LDA gives AuCuSn2 (Pnnm) (+2% uniaxial strain parallel to [010]) a calculated energy band gap of 0.00 eV.

PBEsol gives ordered Mg0.5Zn0.5In2O4 (F-43m) a calculated energy band gap of 1.42 eV.

optB88-vdW gives HfSSe (P3m1) a calculated energy band gap of 0.59 eV.

LDA predicts that YScInN3 (P3m1) has a calculated energy band gap of 1.11 eV.